Task: estimate the r2SCAN shifted to the HSE06 gap result for RuZrLiSb (F-43m, #216).
Answer: refractive index n (λ → ∞) 4.00, high-frequency relative permittivity 16.0, refractive index at a wavelength of 589 nm 4.93, E_onset (direct absorption, α = 1/μm) 2.46 eV, calculated onset energy in excess of the band gap Eg 0.56 eV and E_onset (direct absorption, α = 10/μm) 2.50 eV

Q: What does r2SCAN shifted to the HSE06 gap give for AlMg30CuO32 (P4/mmm, #123)?
A: The refractive index n (λ → ∞) is 1.68, the high-frequency relative permittivity is 2.82, the refractive index at a wavelength of 589 nm is 1.69, the zero-frequency electronic birefringence Δn(0) is 0.002, the birefringence at 589 nm is 0.003 and the Abbe number Vd is 71.

Q: What does r2SCAN+rVV10 shifted to the HSE06 gap give for GaCsGeSe3 (Cmcm, #63)?
A: The refractive index n (λ → ∞) is 2.93, the high-frequency relative permittivity is 8.56, the refractive index at a wavelength of 589 nm is 2.81, the zero-frequency electronic birefringence Δn(0) is 0.848, the birefringence at 589 nm is 0.324 and the E_onset (direct absorption, α = 1/μm) is 1.41 eV.

Q: What does r2SCAN+U shifted to the HSE06 gap give for Cr2CoRbO8 (P-1, #2)?
A: The refractive index n (λ → ∞) is 2.16, the high-frequency relative permittivity is 4.65, the refractive index at a wavelength of 589 nm is 2.28, the zero-frequency electronic birefringence Δn(0) is 0.070, the birefringence at 589 nm is 0.105 and the Abbe number Vd is 12.

Q: What does r2SCAN shifted to the HSE06 gap give for orthorhombic perovskite InPrO3?
A: The refractive index n (λ → ∞) is 2.04, the high-frequency relative permittivity is 4.15, the refractive index at a wavelength of 589 nm is 2.08, the zero-frequency electronic birefringence Δn(0) is 0.046, the birefringence at 589 nm is 0.049 and the Abbe number Vd is 35.

Task: estimate the r2SCAN shifted to the HSE06 gap + SOC result for C8H22I4N2Pb (P2_1/c, #14).
Answer: refractive index n (λ → ∞) 1.97, high-frequency relative permittivity 3.89, refractive index at a wavelength of 589 nm 2.19, zero-frequency electronic birefringence Δn(0) 0.063, birefringence at 589 nm 0.176 and E_onset (direct absorption, α = 1/μm) 2.07 eV

Q: What does r2SCAN shifted to the HSE06 gap give for VO5P (C2/c, #15)?
A: The refractive index n (λ → ∞) is 2.50, the high-frequency relative permittivity is 6.23, the refractive index at a wavelength of 589 nm is 2.86, the zero-frequency electronic birefringence Δn(0) is 0.554, the birefringence at 589 nm is 0.742 and the E_onset (direct absorption, α = 1/μm) is 2.65 eV.

Task: estimate the r2SCAN+rVV10 shifted to the HSE06 gap result for YHBr2 (R3m, #160).
Answer: refractive index n (λ → ∞) 2.08, high-frequency relative permittivity 4.32, refractive index at a wavelength of 589 nm 2.14, zero-frequency electronic birefringence Δn(0) 0.070, birefringence at 589 nm 0.084 and Abbe number Vd 24

Task: estimate the r2SCAN shifted to the HSE06 gap result for GdK3Si2O7 (P6_3/mcm, #193).
Answer: refractive index n (λ → ∞) 1.62, high-frequency relative permittivity 2.62, refractive index at a wavelength of 589 nm 1.63, zero-frequency electronic birefringence Δn(0) 0.001, birefringence at 589 nm 0.001 and Abbe number Vd 58

Q: What does r2SCAN+U+rVV10 shifted to the HSE06 gap give for FeYCsCl6 (C2, #5)?
A: The refractive index n (λ → ∞) is 1.66, the high-frequency relative permittivity is 2.77, the refractive index at a wavelength of 589 nm is 1.69, the zero-frequency electronic birefringence Δn(0) is 0.012, the birefringence at 589 nm is 0.014 and the Abbe number Vd is 38.

Q: What does r2SCAN shifted to the HSE06 gap give for EuPO4 (P2_1/c, #14)?
A: The refractive index n (λ → ∞) is 1.91, the high-frequency relative permittivity is 3.65, the refractive index at a wavelength of 589 nm is 2.02, the zero-frequency electronic birefringence Δn(0) is 0.114, the birefringence at 589 nm is 0.160 and the Abbe number Vd is 6.8.

Q: What does r2SCAN+rVV10 shifted to the HSE06 gap give for (NH4)2ZnF4 (P21/c)?
A: The refractive index n (λ → ∞) is 1.46, the high-frequency relative permittivity is 2.15, the refractive index at a wavelength of 589 nm is 1.47, the zero-frequency electronic birefringence Δn(0) is 0.013, the birefringence at 589 nm is 0.013 and the Abbe number Vd is 98.

Task: estimate the r2SCAN+rVV10 shifted to the HSE06 gap result for C9H13Cl2N3O (P-1, #2).
Answer: refractive index n (λ → ∞) 1.84, high-frequency relative permittivity 3.38, refractive index at a wavelength of 589 nm 1.92, zero-frequency electronic birefringence Δn(0) 0.406, birefringence at 589 nm 0.479 and Abbe number Vd 12

Task: estimate the r2SCAN+U shifted to the HSE06 gap result for CrMgSF5 (P1, #1).
Answer: refractive index n (λ → ∞) 1.50, high-frequency relative permittivity 2.26, refractive index at a wavelength of 589 nm 1.54, zero-frequency electronic birefringence Δn(0) 0.189, birefringence at 589 nm 0.225 and E_onset (direct absorption, α = 1/μm) 2.67 eV

Task: estimate the r2SCAN+rVV10 shifted to the HSE06 gap result for C4H8N10O6 (P-1, #2).
Answer: refractive index n (λ → ∞) 1.83, high-frequency relative permittivity 3.35, refractive index at a wavelength of 589 nm 1.90, zero-frequency electronic birefringence Δn(0) 0.368, birefringence at 589 nm 0.407 and Abbe number Vd 13

Task: estimate the r2SCAN+rVV10 shifted to the HSE06 gap result for NpBaRb2Te4 (P2/m, #10).
Answer: refractive index n (λ → ∞) 2.47, high-frequency relative permittivity 6.09, refractive index at a wavelength of 589 nm 2.55, zero-frequency electronic birefringence Δn(0) 0.292, birefringence at 589 nm 0.704 and E_onset (direct absorption, α = 1/μm) 1.38 eV